DFT results

According to ωB97M-V/SMD//B3LYP-D4, the first transition state in the aqueous cleavage of the Ge-N bond of Ge(OH)3-NHGe(OH)3 (a cluster model of the oxidised surface of a nitride of Ge) by HF2⁻ (3 further explicit waters, etchant at 1 mol/L, associative path; at this point: Ge-F forms) has a Wiberg bond index of the Ge–N bond to the leaving group of 0.83, a central Ge atomic charge (IAO) of 1.72 e, an IAO charge q(N) of the leaving atom of -1.09 e and a bond order (Wiberg) of the nascent Ge–F bond of 0.14. At the ωB97M-V/SMD//B3LYP-D4 level, the first intermediate in the aqueous cleavage of the Ge-N bond of Ge(OH)3-NHGe(OH)3 (a cluster model of the oxidised surface of a nitride of Ge) by HF2⁻ (3 further explicit waters, etchant at 1 mol/L, associative path; at this point: adduct) shows a Wiberg bond index of the Ge–N bond to the leaving group of 0.79, a central Ge atomic charge (IAO) of 1.72 e, an IAO charge q(N) of the leaving atom of -1.09 e and a Wiberg bond order of the new Ge–F bond of 0.42. According to ωB97M-V/SMD//B3LYP-D4, the second transition state in the aqueous cleavage of the Ge-N bond of Ge(OH)3-NHGeH3 (a cluster model of germanium oxynitride) by F⁻ (3 further explicit waters, etchant at 1 mol/L, associative path; at this point: H transfer) has a Wiberg bond index of the Ge–N bond to the leaving group of 0.59, a central Ge atomic charge (IAO) of 1.71 e and an IAO charge q(N) of the leaving atom of -0.96 e. At the ωB97M-V/SMD//B3LYP-D4 level, the fourth transition state in the aqueous cleavage of the Ge-N bond of Ge(OH)3-NH2 (a cluster model of the oxidised surface of a nitride of Ge) by H2O2 (keeping its O-O bond) (3 further explicit waters, etchant at 1 mol/L, associative path; at this point: Ge-O breaks) shows a Wiberg bond index of the Ge–N bond to the leaving group of 0.47, a central Ge atomic charge (IAO) of 1.67 e and an IAO charge q(N) of the leaving atom of -0.74 e. According to ωB97M-V/SMD//B3LYP-D4, the second transition state in the aqueous cleavage of the Ge-N bond of Ge(OH)3-NH2 (a cluster model of the oxidised surface of a nitride of Ge) by F⁻ (3 further explicit waters, etchant at 1 mol/L, associative path; at this point: H transfer) has a Wiberg bond index of the Ge–N bond to the leaving group of 0.60, a central Ge atomic charge (IAO) of 1.73 e and an IAO charge q(N) of the leaving atom of -0.84 e. At the ωB97M-V/SMD//B3LYP-D4 level, the third transition state in the aqueous cleavage of the Ge-N bond of Ge(OH)3-NHGeH3 (a cluster model of germanium oxynitride) by HF2⁻ (3 further explicit waters, etchant at 1 mol/L, associative path; at this point: Ge-N breaks) shows a Wiberg bond index of the Ge–N bond to the leaving group of 0.10, a central Ge atomic charge (IAO) of 1.76 e and an IAO charge q(N) of the leaving atom of -0.94 e. At the ωB97M-V/SMD//B3LYP-D4 level, the second transition state in the aqueous cleavage of the Ge-N bond of Ge(OH)3-NH2 (a cluster model of the oxidised surface of a nitride of Ge) by H3PO4 (3 further explicit waters, etchant at 1 mol/L, associative path; at this point: Ge-N breaks) shows a Wiberg bond index of the Ge–N bond to the leaving group of 0.07, a central Ge atomic charge (IAO) of 1.78 e and an IAO charge q(N) of the leaving atom of -0.86 e. According to ωB97M-V/SMD//B3LYP-D4, the first intermediate in the aqueous cleavage of the Ge-N bond of Ge(OH)3-NHGe(OH)3 (a cluster model of the oxidised surface of a nitride of Ge) by HF (3 further explicit waters, etchant at 1 mol/L, associative path; at this point: adduct) has a Wiberg bond index of the Ge–N bond to the leaving group of 0.76, a central Ge atomic charge (IAO) of 1.71 e, an IAO charge q(N) of the leaving atom of -1.09 e and a Wiberg bond order of the new Ge–F bond of 0.43. At the ωB97M-V/SMD//B3LYP-D4 level, the second transition state in the aqueous cleavage of the Ge-N bond of Ge(OH)3-NHGe(OH)3 (a cluster model of the oxidised surface of a nitride of Ge) by HF with H3O⁺ (3 further explicit waters, etchant at 1 mol/L, its parts already together, associative path; at this point: Ge-N breaks) shows a Wiberg bond index of the Ge–N bond to the leaving group of 0.07, a central Ge atomic charge (IAO) of 1.84 e and an IAO charge q(N) of the leaving atom of -0.96 e. According to ωB97M-V/SMD//B3LYP-D4, the first transition state in the aqueous cleavage of the Ge-N bond of Ge(OH)3-NHGeH3 (a cluster model of germanium oxynitride) by HF2⁻ (3 further explicit waters, etchant at 1 mol/L, associative path; at this point: Ge-F forms) has a Wiberg bond index of the Ge–N bond to the leaving group of 0.62, a central Ge atomic charge (IAO) of 1.72 e, an IAO charge q(N) of the leaving atom of -0.88 e and a bond order (Wiberg) of the nascent Ge–F bond of 0.14.